1. amorphous ternary oxide containing indium and zinc in a mole ratio of 1 to 5, O atom (bonded to 1 In and 3 Zn; 3.94 Å from the defect) at an O vacancy holding one H (charge +1; as H on metal; the missing O was bonded to 1 In and 3 Zn; nearest metals Zn at 2.1 Å, Zn at 2.2 Å, Zn at 2.4 Å, In at 2.4 Å and Zn at 3.1 Å): r²SCAN (remark: such values missed their lab check; a learned potential made the glass; the sign means little, as η is near 1) nuclear quadrupole coupling constant C_Q of ¹⁷O 2.80 MHz, quadrupolar asymmetry 0.94
2. amorphous ternary oxide containing indium and gallium in a mole ratio of 2 to 1, O atom (bonded to 3 In and 1 Ga at 1.89 to 2.60 Å), pristine, quenched model 5: LAK on r2SCAN geometries (remark: such values missed their lab check; a learned potential made the glass) nuclear quadrupole coupling constant C_Q of ¹⁷O 4.29 MHz
3. amorphous ternary oxide containing indium and gallium in a mole ratio of 1 to 1, O atom (neighbours Ga at 1.82 Å (which has 4 O), Ga at 2.05 Å (5 O), In at 2.19 Å (5 O); 2.48 Å from the defect) at an O vacancy with one H 3.3 Å away (charge -1; as H on metal; the missing O was bonded to 1 In and 2 Ga; the metals nearest to the vacant site are In at 1.5 Å, Ga at 1.7 Å, Ga at 2.7 Å, Ga at 3.5 Å and In at 3.7 Å): LAK on r2SCAN geometries (remark: such values missed their lab check; a learned potential made the glass; metals trap two of the electrons, and in HSE06 such forms are almost never as stable as charge +1) nuclear quadrupole coupling constant C_Q of ¹⁷O 5.40 MHz, quadrupolar asymmetry 0.10
4. amorphous ternary oxide containing indium and zinc in a mole ratio of 2 to 1, O atom (bonded to 2 In and 2 Zn at 1.93 to 2.32 Å), pristine, quenched model 7: r2SCAN with semicore states (remark: such values missed their lab check; a learned potential made the glass) nuclear quadrupole coupling constant C_Q of ¹⁷O -3.41 MHz
5. amorphous phase of In-Ga-Zn-O with 1:1:4 cation stoichiometry, O atom (bonded to 2 In and 2 Zn at 2.05 to 2.16 Å), pristine, quenched model 5: r2SCAN with semicore states (remark: such values missed their lab check; a learned potential made the glass) nuclear quadrupole coupling constant C_Q of ¹⁷O 2.71 MHz
6. amorphous ternary oxide containing gallium and zinc in a mole ratio of 1 to 2, O atom (bonded to 1 Ga and 2 Zn; 3.24 Å from the defect) at an O vacancy holding one H (charge +1; as H on metal; the missing O was bonded to 1 Ga and 3 Zn; nearest metals Ga at 1.8 Å, Zn at 2.0 Å, Zn at 2.3 Å, Zn at 3.1 Å and Ga at 3.4 Å): HSE06 on r2SCAN geometries (remark: such values missed their lab check; a learned potential made the glass; includes a lasting rearrangement of the glass) nuclear quadrupole coupling constant C_Q of ¹⁷O 6.83 MHz
7. amorphous ternary oxide containing gallium and zinc in a mole ratio of 5 to 1, O atom (bonded to 3 Ga; 3.92 Å from the defect) at an O vacancy (charge +2; the missing O was bonded to 3 Ga; nearest metals Ga at 2.3 Å, Ga at 2.3 Å, Ga at 2.9 Å, Ga at 3.0 Å and Zn at 3.3 Å): LAK on r2SCAN geometries (remark: such values missed their lab check; a learned potential made the glass; includes a lasting rearrangement of the glass) nuclear quadrupole coupling constant C_Q of ¹⁷O 5.48 MHz
8. amorphous In-Ga-Zn oxide (In:Ga:Zn = 2:1:2), O atom (bonded to 2 In and 1 Ga; to 3 In and 1 Ga without the defect; 2.75 Å from the defect) at an O vacancy (charge +2; the missing O was bonded to 2 In, 1 Ga and 1 Zn; nearest metals Ga at 2.1 Å, Zn at 2.4 Å, In at 2.4 Å, In at 2.7 Å and Ga at 3.0 Å): HSE06 on r2SCAN geometries (remark: such values missed their lab check; a learned potential made the glass; includes a lasting rearrangement of the glass) nuclear quadrupole coupling constant C_Q of ¹⁷O 3.39 MHz
9. amorphous ternary oxide containing indium and gallium in a mole ratio of 1 to 5, O atom (bonded to 1 In and 2 Ga; 3.03 Å from the defect) at an O vacancy holding one H (charge -1; as H on metal; the missing O was bonded to 1 In and 2 Ga; nearest metals Ga at 1.3 Å, Ga at 2.0 Å, In at 2.2 Å, Ga at 3.5 Å and Ga at 3.6 Å): LAK on r2SCAN geometries (remark: such values missed their lab check; a learned potential made the glass; metals trap two of the electrons, and in HSE06 such forms are almost never as stable as charge +1) nuclear quadrupole coupling constant C_Q of ¹⁷O 3.91 MHz
10. amorphous ternary oxide containing indium and zinc in a mole ratio of 1 to 2, O atom (bonded to 4 Zn; 3.79 Å from the defect) at an O vacancy (charge 0; the missing O was bonded to 1 In and 3 Zn; nearest metals Zn at 1.6 Å, In at 1.6 Å, Zn at 2.2 Å, Zn at 2.8 Å and In at 3.3 Å): r²SCAN (remark: such values missed their lab check; a learned potential made the glass; it may ionize in a larger cell) nuclear quadrupole coupling constant C_Q of ¹⁷O 1.85 MHz, quadrupolar asymmetry 0.45
11. amorphous phase of In-Ga-Zn-O with 1:1:2 cation stoichiometry, O atom (bonded to 2 Ga and 1 Zn; 3.43 Å from the defect) at an O vacancy (charge +2; the missing O was bonded to 2 Ga and 1 Zn; nearest metals Zn at 2.6 Å, Ga at 2.9 Å, Ga at 3.0 Å, Zn at 3.1 Å and Zn at 3.2 Å): HSE06 on r2SCAN geometries (remark: such values missed their lab check; a learned potential made the glass; includes a lasting rearrangement of the glass) nuclear quadrupole coupling constant C_Q of ¹⁷O 6.51 MHz
12. amorphous In-Zn oxide (In:Zn = 1:3), O atom (bonded to 4 Zn; 3.06 Å from the defect) at interstitial H (charge -1; as H on metal; nearest metals Zn at 1.6 Å, Zn at 1.7 Å, Zn at 2.0 Å, Zn at 2.6 Å and Zn at 3.4 Å): LAK on r2SCAN geometries (remark: such values missed their lab check; a learned potential made the glass; usually not the lowest form at this charge) nuclear quadrupole coupling constant C_Q of ¹⁷O 2.61 MHz
13. amorphous phase of In-Ga-Zn-O with 2:3:1 cation stoichiometry, O atom (bonded to 1 Ga and 2 Zn; 3.08 Å from the defect) at an O vacancy (charge +2; the missing O was bonded to 2 In and 1 Ga; nearest metals In at 1.7 Å, Ga at 2.1 Å, In at 2.5 Å, Ga at 2.8 Å and Zn at 3.0 Å): HSE06 on r2SCAN geometries (remark: such values missed their lab check; a learned potential made the glass; includes a lasting rearrangement of the glass) nuclear quadrupole coupling constant C_Q of ¹⁷O 6.83 MHz
14. amorphous ternary oxide containing indium and gallium in a mole ratio of 1 to 2, O atom (bonded to 3 Ga; 2.71 Å from the defect) at interstitial H (charge -1; as H on metal; nearest metals Ga at 1.6 Å, In at 2.5 Å, Ga at 2.7 Å, Ga at 2.8 Å and In at 3.5 Å): HSE06 on r2SCAN geometries (remark: such values missed their lab check; a learned potential made the glass; usually not the lowest form at this charge; includes a lasting rearrangement of the glass) nuclear quadrupole coupling constant C_Q of ¹⁷O 5.32 MHz
15. amorphous ternary oxide containing indium and zinc in a mole ratio of 5 to 1, O atom (bonded to 4 In; 3.29 Å from the defect) at interstitial H (charge -1; as a hydroxyl; nearest metals In at 2.5 Å, In at 2.5 Å, In at 2.6 Å, In at 2.9 Å and In at 2.9 Å): LAK on r2SCAN geometries (remark: such values missed their lab check; a learned potential made the glass; the structure isn't a minimum in HSE06; it may ionize in a larger cell; metals trap two of the electrons, and in HSE06 such forms are almost never as stable as charge +1; includes a lasting rearrangement of the glass) nuclear quadrupole coupling constant C_Q of ¹⁷O 1.24 MHz
16. amorphous phase of In-Ga-Zn-O with 4:1:1 cation stoichiometry, O atom (bonded to 1 In and 2 Zn; 3.13 Å from the defect) at an O vacancy holding one H (charge -1; as H on metal; the missing O was bonded to 2 In, 1 Ga and 1 Zn; nearest metals In at 1.7 Å, Ga at 1.8 Å, Zn at 2.3 Å, In at 2.5 Å and Zn at 3.8 Å): LAK on r2SCAN geometries (remark: such values missed their lab check; a learned potential made the glass; metals trap two of the electrons, and in HSE06 such forms are almost never as stable as charge +1) nuclear quadrupole coupling constant C_Q of ¹⁷O 4.71 MHz